DFT results

Within r²SCAN+rVV10, the reaction Hf* + pyridine(g) → Hf(py)* (py = pyridine) at the added Hf atom (originally bonded to 6 F) on HfF4(100) with a single HfF4 unit added (1.52 nm² surface cell) (remark: not checked against measurements) is found to have a ΔE_uptake of the ligand of -1.83 eV.
The reaction Al(NH3)* + NH3(g) → Al(NH3)2* at a top Al atom (originally bonded to 2 O and 2 F) on amorphous Al2O3 surface with an F coverage of 7.2 nm⁻² (1.11 nm² surface cell) was studied in HSE06-D3(BJ)//r²SCAN+rVV10 (remark: not checked against measurements; a state may be metastable; one patch of a glass that a learned potential made; the surface is metastable, as it has a lower form), where its ΔE_uptake of the ligand equals -1.22 eV.
The reaction Al* + F* + Hhfac(g) → Al(hfac)* + HF(g) at a top Al atom (originally bonded to 5 F) on amorphous AlF3 (1.39 nm² cell) was studied in r²SCAN+rVV10 (remark: not checked against measurements; one site of one small amorphous model), where its ΔE_uptake of the ligand equals -0.40 eV.
Within RPBE//r²SCAN+rVV10, the reaction Ga(hfac)* + F* + Hhfac(g) → Ga(hfac)2* + HF(g) at a top Ga atom (originally bonded to 6 F) on GaF3(01-12) (6-fold coordinated site) (2.01 nm² surface cell) (remark: not checked against measurements; a state may be metastable) is found to have a ΔE_uptake of the ligand of 1.81 eV.
The reaction Hf* + PEt3(g) → Hf(PEt3)* at a top Hf atom (originally bonded to 4 O and 3 Cl) on chlorinated monoclinic HfO2(-111), with 9.2 Cl per nm² (1.31 nm² cell) was studied in r²SCAN+rVV10 (remark: not checked against measurements; a state may be metastable; includes the strain of a crowded layer; may include a rearrangement of the surface), where its ΔE_uptake of the ligand equals -1.52 eV.
The reaction Zn* + H(Me2amd)(g) → Zn(Me2amd)* + H* (on O) (Me2amd = N,N'-dimethylacetamidinate) at a top Zn atom (originally bonded to 3 O) on wurtzite-type ZnO(10-10), clean surface (1.34 nm² surface cell) was studied in HSE06-D3(BJ)//r²SCAN+rVV10 (remark: not checked against measurements), where its ΔE_uptake of the ligand equals -2.35 eV.
Within HSE06-D3(BJ)//r²SCAN+rVV10, the reaction Ni(SCH3)* + Cl* + CH3SH(g) → Ni(SCH3)2* + HCl(g) at a top Ni atom (originally bonded to 5 Cl) on NiCl2(10-14) (1.44 nm² cell) (remark: not checked against measurements) is found to have a ΔE_uptake of the ligand of 0.09 eV.
The reaction GaH* + F* + H2(g) → GaH2* + HF(g) at a top Ga atom (originally bonded to 3 F and 2 O) on fluorinated β-Ga2O3(010) with 11.6×10¹⁴ F/cm² (1.37 nm² surface cell) was studied in rev-vdW-DF2//r²SCAN+rVV10 (remark: not checked against measurements; a state may be metastable; the surface is metastable, as it has a lower form), where its ΔE_uptake of the ligand equals 1.37 eV.
Within r²SCAN+rVV10, the reaction ZrBr2* + F* + HBr(g) → ZrBr3* + HF(g) at a top Zr atom (originally bonded to 6 F) on ZrF4 (β polymorph), (-111) surface (1.80 nm² surface cell) (remark: not checked against measurements; a state may be metastable) is found to have a ΔE_uptake of the ligand of 0.49 eV.
The reaction Al(acac)2* + F* + Sn(acac)2(g) → Al(acac)3* + SnF(acac)(g) at a top Al atom (originally bonded to 4 F and 2 O) on AlOF (amorphous) (restructured surface, 1.39 nm² supercell) was studied in ωB97M-V//r²SCAN+rVV10 (remark: not checked against measurements; a state may be metastable; crowded by its periodic images; one site of one small amorphous model), where its ΔE_uptake of the ligand equals 1.42 eV.
Within RPBE//r²SCAN+rVV10, the reaction HfH* + F* + SiH4(g) → HfH2* + SiH3F(g) at a top Hf atom (originally bonded to 6 F) on HfF4(100) (1.52 nm² cell) (remark: not checked against measurements) is found to have a ΔE_uptake of the ligand of 0.90 eV.
The reaction Hf(C2H5)2* + F* + C2H6(g) → Hf(C2H5)3* + HF(g) at a top Hf atom (originally bonded to already come out onto the surface, 6.3 Å from its site, and has 6 F) on fluorinated (-111) facet of m-HfO2 carrying 18.3 F per square nanometre (restructured surface, 1.31 nm² supercell) was studied in HSE06-D3(BJ)//r²SCAN+rVV10 (remark: not checked against measurements; the surface has many rebuilt forms, and lower ones may exist; the surface is metastable, as it has a lower form), where its ΔE_uptake of the ligand equals 2.47 eV.
The reaction Zn(acac)* + F* + Hacac(g) → Zn(acac)2* + HF(g) at the added Zn atom (originally bonded to 5 F) on ZnF2(110) with one added ZnF2 unit (1.65 nm² cell) was studied in rev-vdW-DF2//r²SCAN+rVV10 (remark: not checked against measurements), where its ΔE_uptake of the ligand equals -0.27 eV.
The reaction La* + pyridine(g) → La(py)* (py = pyridine) at a top La atom (originally bonded to 9 F) on (0001) LaF3 surface (1.33 nm² surface cell) was studied in r²SCAN+rVV10 (remark: not checked against measurements), where its ΔE_uptake of the ligand equals -0.94 eV.
Within r²SCAN+rVV10, the reaction Ti(acac)* + F* + Sn(acac)2(g) → Ti(acac)2* + SnF(acac)(g) at a top Ti atom (originally bonded to 4 O and 2 F) on fluorinated anatase TiO2(101), with 10.3 F per nm² (1.16 nm² cell) (remark: not checked against measurements; crowded by its periodic images) is found to have a ΔE_uptake of the ligand of 0.03 eV.
The reaction Hf* + F* + CH4(g) → Hf(CH3)* + HF(g) at a top Hf atom (originally bonded to 6 F) on HfOF2 (amorphous) (1.39 nm² surface cell) was studied in ωB97M-V//r²SCAN+rVV10 (remark: not checked against measurements; one site of one small amorphous model), where its ΔE_uptake of the ligand equals 2.31 eV.